Q: What does PBEsol give for α″-Fe8N?
A: The net spin moment is 2.0 μ_B/atom.
In the lab, it shows a saturation moment per atom of 2.13 μB (α′, body-centred tetragonal).

Task: estimate the LDA result for the (0001) surface of MgNi3 (space group P63/mmc) (8.2 Å film) (remark: doubtful).
Answer: net spin moment 0.3 μ_B/atom

Q: What does PBEsol give for the (100) surface of UCuSb2 (space group P4/nmm) (8.6 Å film)?
A: The net spin moment is 0.6 μ_B/atom.

Task: estimate the r²SCAN result for the (010) surface of orthorhombic tantalum manganese boride (TaMn2B4) (space group Immm) (7.8 Å thick film).
Answer: net spin moment 0.7 μ_B/atom

Q: What does HISS give for the (0001) surface of Fe3Ni (space group R-3m) (4.8 Å film)?
A: The net spin moment is 2.5 μ_B/atom.

Q: What does LDA give for a (100) film of Ni5Ge (about 11 Å thick, with Pd for the outermost Ni)?
A: The net spin moment is 0.0 μ_B/atom.

Q: What does r²SCAN give for hexagonal intermetallic GdCuCd (10-10) (space group P-62m) (12.8 Å thick film)?
A: The net spin moment is 2.7 μ_B/atom.

Q: What does r²SCAN give for orthorhombic intermetallic VCr2Pt8 (space group Immm)?
A: The net spin moment is 0.5 μ_B/atom.

Task: estimate the HSE06 result for a film, in (10-10) orientation, of intermetallic Ta2Fe3Co (approximately 12 Å thick, indexed in the ordered unit cell, with Mo on the outermost Fe sites) (remark: doubtful: the cells may be in different spin or electronic states, so their differences needn't come from the stated change).
Answer: net spin moment 1.4 μ_B/atom

Task: estimate the HISS result for the (110) surface of orthorhombic BaVS3 (barium vanadium trisulfide) (space group Cmc21) (17.2 Å thick film).
Answer: net spin moment 0.2 μ_B/atom

Task: estimate the HSE06 result for orthorhombic intermetallic CoZnSn (010) (space group Ama2) (8.1 Å thick film).
Answer: net spin moment 0.5 μ_B/atom

Task: estimate the PBEsol result for the (100) surface of RhCo2 (space group P4/nmm) (3.9 Å film).
Answer: net spin moment 1.3 μ_B/atom

Q: What does PBEsol+SOC give for the (10-10) surface of trigonal cesium lithium chromium bromide (Cs2LiCrBr6) (space group P-3m1) (6.4 Å thick film)?
A: The net spin moment is 0.3 μ_B/atom.

Task: estimate the HSE12 result for La2ZnVO6 (space group R-3).
Answer: net spin moment 0.1 μ_B/atom

Task: estimate the r²SCAN result for orthorhombic Al4Ru5CoWTi (space group Pmm2).
Answer: net spin moment 0.0 μ_B/atom

Task: estimate the HSE06 result for HfZrIrCo (space group F-43m) (remark: not the ground state).
Answer: net spin moment 0.5 μ_B/atom

Task: estimate the LDA result for tetragonal intermetallic Mn2Pd3 (space group I4/mmm) (remark: not the ground state).
Answer: net spin moment 1.8 μ_B/atom

Task: estimate the BEEF-vdW result for trigonal praseodymium aluminum silicide (PrAl2Si2) (space group P-3m1).
Answer: net spin moment 0.5 μ_B/atom

Task: estimate the PBEsol result for Co3CuO (space group Pm-3m).
Answer: net spin moment 0.8 μ_B/atom

Task: estimate the r²SCAN result for orthorhombic intermetallic Cr2Pd6Ni (space group Fmmm) (remark: not the ground state).
Answer: net spin moment 0.8 μ_B/atom

Task: estimate the r²SCAN result for rhombohedral intermetallic IrCo3Ni (11-20) (space group R3m) (3.8 Å thick film).
Answer: net spin moment 1.4 μ_B/atom

Q: What does HSE06 give for the (10-10) surface of trigonal manganese gallium silicide (Mn2Ga2Si) (space group P-3m1) (10.4 Å thick film)?
A: The net spin moment is 1.3 μ_B/atom.

Task: estimate the PBEsol result for rhombohedral intermetallic Hf2MnFe3 (space group R-3m).
Answer: net spin moment 0.9 μ_B/atom

Task: estimate the mBEEF result for TbAgTe2 (space group P-421m) (remark: not the ground state).
Answer: net spin moment 1.5 μ_B/atom